{"compound": "fluorite-type nickel disilicide", "method": "r2SCAN meta-GGA", "volumetric mass density [g/cm^3]": 4.89, "ΔE vs. competing phases [meV per atom]": -30, "E_coh [eV/atom]": 5.01, "Fermi-level density of states [per eV per atom]": 0.27, "experimental value": "density 4.859 g/cm³ (C1, X-ray)"}
{"compound": "ZnGaNbW2O8", "space_group": "Cmc2_1", "method": "HSE06 hybrid DFT", "calculated E_g^dir [eV]": 2.57, "calculated E_g^SOC [eV]": 2.37, "volumetric mass density [g/cm^3]": 8.43, "ΔE vs. competing phases [meV per atom]": 47}